First-principles data

## NiInSb [F-43m]
r2SCAN+rVV10 results
magnetic moment per atom: 0.00 Bohr magnetons per atom

## HfSnO$_{4}$ [P2/c]
PBE0 results
magnetic moment per atom: 0.00 Bohr magnetons per atom

## alpha-titanium [P6$_{3}$/mmc]
PBEsol results
magnetic moment per atom: 0.00 Bohr magnetons per atom

## La2MgVO6 [R-3]
r2SCAN results
remark: the magnetic order is undecided
magnetic moment per atom: 0.10 Bohr magnetons per atom

## BaCa(O2)2 [P-1]
r2SCAN results
magnetic moment per atom: 0.00 Bohr magnetons per atom

## AgIn$_{2}$SbTe$_{2}$ [I$\bar{4}$m2]
HSE06 results
magnetic moment per atom: 0.00 Bohr magnetons per atom

## Mg$_{2}$Hg$_{2}$Te$_{3}$Se [C2]
r2SCAN+rVV10 results
magnetic moment per atom: 0.00 Bohr magnetons per atom

## ScGa [Cmcm]
r2SCAN+rVV10 results
remark: the magnetic order is undecided
magnetic moment per atom: 0.10 Bohr magnetons per atom

## CdZn7Ta8O28 [C2]
r2SCANh results
magnetic moment per atom: 0.00 Bohr magnetons per atom

## AgCdInS$_{3}$ [Cm]
r2SCAN+rVV10 results
magnetic moment per atom: 0.00 Bohr magnetons per atom

## HgMnCl4 [P2/m]
r2SCAN+rVV10 results
magnetic moment per atom: 0.00 Bohr magnetons per atom

## calcium-ferrite-type CaCr$_{2}$O$_{4}$
r2SCAN results
magnetic moment per atom: 0.00 Bohr magnetons per atom